First-principles data

rev-vdW-DF2 run on transition state for inward diffusion of C at TiSi(210) with mixed Si/Ti termination, axes b < c < a, 1.0 C atoms/nm², between its most stable site on the surface and that up to 2.15 Å deep finished: greatest distance moved by a host atom = 0.35 Å, host strain energy E_strain = 0.83 eV
rev-vdW-DF2 run on adatom of carbon on the Ti5Si3(0001) surface terminated by a mixed silicon–titanium layer, 2.1 carbon atoms per square nanometre, energetically most favourable site finished: greatest distance moved by a host atom = 0.81 Å, host strain energy E_strain = 0.80 eV